Computed values

| Compound | Case | Theory | Remark | Mixing enthalpy ΔH_mix with respect to ZrCl2 and ZrF2 in the same 2D structure [meV per atom] |
|---|---|---|---|---|
| Zr3ClF5 | sheet | DFT-LDA | doubtful: it includes the strain energy of another functional's geometry | -3.450 |